AcScSO6 (P312)
functional: mTASK
CBM effective mass: 0.80 m_0

InNaS<sub>2</sub> (C2)
functional: DFT-LDA
remark: doubtful: it includes the strain energy of another functional's geometry
ΔH<sub>f</sub>: -0.92 eV/atom

In<sub>4</sub>N<sub>2</sub>PAs (P3m1)
functional: PET-OMat-S (machine-learned potential)
remark: without LO-TO splitting
highest optical phonon frequency at Γ: 483 cm-1

Pt<sub>5</sub>Rh (C2/m)
functional: PET-MAD-S 1.6 (machine-learned potential)
lowest q = 0 optical phonon frequency ν<sub>opt</sub> (minus sign if imaginary): 67.72 cm-1